DFT results

| compound | system | theory | remark | result |
|---|---|---|---|---|
| RuAl(110) (clean surface) | surface Ru atom (bonded to 6 Al and 4 Ru, and to N of the adsorbate; level with the adsorbate-free surface's top heavy atom; one of 2 alike) beside intact adsorbed NH, areal coverage of 1.00 per square nanometer | r2SCAN ΔSCF on r2SCAN+rVV10 geometries | its lab check passed, but had no case like this; its calibration, in a metal, may not carry over | ruthenium 3d5/2 electron binding energy below the Fermi level after calibration against a single experimental peak 279.04 eV |
| Ru(0001) with a quarter monolayer of atomic oxygen adsorbed at hcp hollows in a (2×2) arrangement | surface Ru atom (bonded to O and 9 Ru, and to N of the adsorbate; 1.1 Å below the adsorbate-free surface's top heavy atom; one of 2 alike) beside adsorbed atomic N, areal coverage of 0.99 per square nanometer | RPBE ΔSCF on r2SCAN+rVV10 geometries | - | ruthenium 3d5/2 electron binding energy below the Fermi level after calibration against a single experimental peak 280.26 eV; Ru 3d5/2 CLS relative to the substrate component 0.26 eV |
| hydroxylated α-cristobalite SiO2(101) (single silanols, 4.9 OH/nm²) | Ru atom (in a molecule with no bond to the surface; bonded to 10 C) of intact adsorbed (2,4-dimethylpentadienyl)(ethylcyclopentadienyl)ruthenium, areal coverage of 0.61 per square nanometer | PBEsol ΔSCF on r2SCAN+rVV10 geometries | its lab check passed, but had no case like this; its calibration, in a metal, may not carry over; less sure for a transition metal in a compound | Ru 3d5/2 XPS binding energy referred to the vacuum level of the surface before adsorption and calibrated to a single measured peak 285.87 eV |